Simulation summary

1. InAl2P2As (space group P63mc): PBEsol+D3 hole effective mass m_h* harmonically averaged over directions 0.232 m_e
2. Rh1 Ru1 Sn1 Zn1 (space group No. 216), (110) surface plane, thickness t = 4.4 Å: HISS+SOC (remark: doubtful: it includes the strain energy of another functional's geometry) surface energy per unit area 1.94 J m-2
3. Ca1 Se4 Sr1 (space group No. 125): mBEEF ΔH_f -1.45 eV/atom
4. S1 Te1 Y2 (space group No. 194): TM DOS within ~0.4 eV of E_F 0.334 states/eV per atom
5. C1 Cr2 Mo2 N3 (space group No. 156): DFT (LDA) DOS within ~0.4 eV of E_F 0.490 states/eV per atom
6. CsRbTlSb (space group Imm2), (010) surface, 12.4 Å film: TM E_vac − E_VBM 1.96 eV
7. As1 Bi1 S3 (space group No. 62), (010) surface plane, thickness t = 7.5 Å: hybrid DFT (HSE06) calculated band gap E_g 1.90 eV
8. SrRh2 (space group P63/mmc), Ag substituting for Rh (site 1 of 2), 12.5% Ag: WC DOS within ~0.4 eV of E_F 1.069 states/eV per atom
9. V2W3N5 (space group Cm): SCAN DOS within ~0.4 eV of E_F 0.500 states/eV per atom
10. As2 Ga3 In1 N2 (space group No. 156), (11-20) surface plane, thickness t = 5.4 Å: DFT (r2SCAN) calculated smallest valence-to-conduction band gap at the same k-point 1.092 eV
11. Hf6 V1 Zn5 (space group No. 65), (010) surface plane, thickness t = 20.8 Å: DFT (PBEsol) vacuum work function 4.19 eV
12. Co2WSi2 (space group I4/mmm), (100) surface, 3.5 Å film: DFT (r2SCAN) DOS within ~0.2 eV of E_F 0.710 states/eV per atom, spin polarization ratio near the Fermi energy -6.61 %, maximum site-projected spin moment 1.392 Bohr magnetons